compound  system  method  remark  result
amorphous Si3N4 with 4.3 NH2 and 4.3 NH per nm²  reaction [C2H4S2]H* + Ru(EtCp)2 → [C2H4S2]Ru(EtCp)* + EtCpH (Ru(EtCp)2 = bis(ethylcyclopentadienyl)ruthenium) at a full inhibitor layer of 1,2-ethanedithiol (bound by ethanedithiol + NH2* → C2H5S2* + NH3; 3.4 per nm²), less one molecule per cell,, 1.16 nm² cell, gas at 10 Pa  transition-state theory on ωB97M-V//r2SCAN+rVV10  not checked against measurements; its edge-sharing tetrahedra may be unusually reactive; one patch of a glass that a learned potential made; the reference layer relaxed to a lower form; the slab has a lower form; with estimated vibrations  Arrhenius desorption energy E_des of the gaseous product, T = 250 °C 1.95 eV; log10(k_des/s⁻¹) of the gaseous product at 250 °C -0.4
wurtzite CoO(0001) with 5.7 bridging OH per nm² (a model of cobalt's native oxide)  reaction MoO2Cl2 → MoO2Cl* + Cl* at a full inhibitor layer of aniline (bound by aniline + OH* → C6H6N* + H2O; 3.6 per nm²), less one molecule per cell,, 1.40 nm² cell, gas at 10 Pa  transition-state theory on r2SCAN+rVV10  not checked against measurements; from a constrained structure, not a true saddle; other bonds change too; the constraint may raise the top; with estimated vibrations  log10 of the net rate per site in s⁻¹ at 250 °C, for this reaction in the absence of competing ones 4.2; log10 of the net rate per site in s⁻¹ at 400 °C, for this reaction in the absence of competing ones 4.2; log10 of the net rate per site in s⁻¹ at 550 °C, for this reaction in the absence of competing ones 4.1
clean Cu(111)  reaction [C6H6N]* + Cu(hfac)2 → hfac* + [C6H6N]Cu(hfac) (Cu(hfac)2 = bis(hexafluoroacetylacetonato)copper) at a full inhibitor layer of aniline (bound by aniline → C6H6N* + ½ H2; 5.4 per nm²), less one molecule per cell,, surface cell area 1.48 nm², p = 10 Pa  transition-state theory on optB88-vdW//r2SCAN+rVV10  not checked against measurements; a product has no bond to the surface, and might desorb; a surface atom is drawn up, over an unknown barrier; crowded by its periodic images; no saddle was found; the products lie above the transition state; with estimated vibrations  log10 of the net rate per site in s⁻¹ at 150 °C, for this reaction in the absence of competing ones -18.8; log10 of the net rate per site in s⁻¹ at 250 °C, for this reaction in the absence of competing ones -14.1; log10 of the net rate per site in s⁻¹ at 350 °C, for this reaction in the absence of competing ones -11.2
clean Mo(110)  reaction MoO2Cl2 → MoO2Cl* + Cl* at a full inhibitor layer of iodoethane (bound by EtI → C2H5* + I*; 2.6 per nm²), surface cell area 1.54 nm², p = 10 Pa  transition-state theory on rev-vdW-DF2//r2SCAN+rVV10  not checked against measurements; a higher saddle may lie on the way; from a constrained structure, not a true saddle; the inhibitors move aside, over an unknown barrier; with estimated vibrations  log10 of the net rate per site in s⁻¹ at 250 °C, for this reaction in the absence of competing ones 4.2; log10 of the net rate per site in s⁻¹ at 400 °C, for this reaction in the absence of competing ones 3.7; log10 of the net rate per site in s⁻¹ at 550 °C, for this reaction in the absence of competing ones 3.0
amorphous HfO2 with 6.7 OH per nm²  trichloro(cyclopentadienyl)hafnium adsorbed on a full inhibitor layer of acetylacetone (enol) (bound by Hacac + OH* → C5H7O2* + H2O; 3.3 per nm²), less one molecule per cell,, 1.19 nm² cell  r2SCAN+rVV10  not checked against measurements; one patch of a glass that a learned potential made  molecular ΔE_ads (negative for binding) -0.50 eV
W(110)-(2×1)-O (0.5 ML, threefold hollow sites)  reaction Hf(NMe2)4 → Hf(NMe2)3* + NMe2* (Hf(NMe2)4 = tetrakis(dimethylamido)hafnium) at a full inhibitor layer of butanethiol (bound by BuSH → C4H9S* + ½ H2; 5.3 per nm²), less one molecule per cell,, surface cell area 1.70 nm², p = 10 Pa  transition-state theory on r2SCAN+rVV10  not checked against measurements; from a constrained structure, not a true saddle; the reference layer relaxed to a lower form; with estimated vibrations  log10 of the first-order pre-exponential factor for reaction of the adsorbed species in s⁻¹ at 250 °C 8.1; log k (base 10, k in s⁻¹) for the surface reaction from the adsorbed state at 250 °C -19.9
bare TiN(100) slab  Mo(CO)6 adsorbed on a full inhibitor layer of benzotriazole (bound by benzotriazole → C6H4N3* + ½ H2; 5.0 per nm²), less one molecule per cell,, 1.78 nm² surface unit cell  optB88-vdW//r2SCAN+rVV10  not checked against measurements  molecular ΔE_ads (negative for binding) -0.50 eV
dried amorphous SiO2, with strained, exposed Si and 1.4 free OH per nm²  reaction HfCl4 → HfCl3* + Cl*, 1.45 nm² cell, gas at 10 Pa  transition-state theory on optB88-vdW//r2SCAN+rVV10  r2SCAN+rVV10 missed its lab check on sticking probabilities; one patch of a glass that a learned potential made; other bonds change too; the slab has a lower form; with estimated vibrations  log10 of the net rate per site in s⁻¹ at 150 °C, for this reaction in the absence of competing ones -3.4; log10 of the net rate per site in s⁻¹ at 250 °C, for this reaction in the absence of competing ones -0.4; log10 of the net rate per site in s⁻¹ at 350 °C, for this reaction in the absence of competing ones 0.4; log10 of the net rate per site in s⁻¹ at 450 °C, for this reaction in the absence of competing ones 0.4
amorphous MoO3 with 4.1 OH per nm² (a model of molybdenum's native oxide)  tetrakis(dimethylamido)hafnium adsorbed on a full inhibitor layer of bis(dimethylamino)dimethylsilane (bound by SiMe2(NMe2)2 + H* → SiC4H12N* + C2H7N; 2.0 per nm²), less one molecule per cell,, 1.46 nm² cell, gas at 10 Pa  transition-state theory on rev-vdW-DF2//r2SCAN+rVV10  not checked against measurements; its electronic state is in doubt; one patch of a glass that a learned potential made; with estimated vibrations  log10 θeq of the intact molecule at 250 °C, neglecting reactions -2.1
clean Ru(0001)  reaction Ru(EtCp)2 → C14H17Ru* + H* (by C-H scission; Ru(EtCp)2 = bis(ethylcyclopentadienyl)ruthenium) at a full inhibitor layer of 1-octanethiol (bound by OctSH → C8H17S* + ½ H2; 5.7 per nm²), less one molecule per cell,, surface cell area 1.57 nm², p = 10 Pa  transition-state theory on rev-vdW-DF2//r2SCAN+rVV10  not checked against measurements; an unconfirmed saddle; assumes that the H is carried off; the reference layer relaxed to a lower form; with estimated vibrations  log10 of the net rate per site in s⁻¹ at 150 °C, for this reaction in the absence of competing ones -16.0; log10 of the net rate per site in s⁻¹ at 250 °C, for this reaction in the absence of competing ones -13.3; log10 of the net rate per site in s⁻¹ at 350 °C, for this reaction in the absence of competing ones -11.3
amorphous Al2O3 with 7.2 OH per 100 Å² of surface  reaction C8H11O3Si* + H* → C8H12O3Si at a full inhibitor layer of trimethoxy(phenyl)silane (bound by SiPh(OMe)3 + H* → SiC8H11O2* + CH4O; 1.8 per nm²), 1.11 nm² surface unit cell  optB88-vdW//r2SCAN+rVV10  r2SCAN+rVV10 missed its lab check on layers' densities and losses; one patch of a glass that a learned potential made; the slab has a lower form  energy barrier to reaction 0.58 eV; ΔE_rxn (adsorbed products) 0.55 eV; ΔE_rxn to the separated products 2.18 eV; energy cost of desorbing the volatile by-product 1.63 eV
Si(110):H with one Si–H bond per top-layer atom  reaction MoCl5 → MoCl4* + Cl* (opening one of the surface's Si-Si bonds), 1.25 nm² surface unit cell  HSE06-D3(BJ)//r2SCAN+rVV10  r2SCAN+rVV10 missed its lab check on barriers; a higher saddle may lie on the way; a spin crossing wasn't calculated; its electronic state is in doubt; other bonds change too  Ea from the adsorbed state 1.11 eV
bare C54 TiSi2(001) surface  reaction Ru(acac)3 → C15H20O6Ru* + H* (by C-H scission; Ru(acac)3 = tris(acetylacetonato)ruthenium), surface cell area 1.57 nm², p = 10 Pa  transition-state theory on rev-vdW-DF2//r2SCAN+rVV10  this method missed its lab check on sticking probabilities; crowded by its periodic images; other bonds change too; the slab has a lower form  log10 of the backward rate constant (s⁻¹) at 250 °C 12.2; log10 of the reactive sticking coefficient at 250 °C 0.0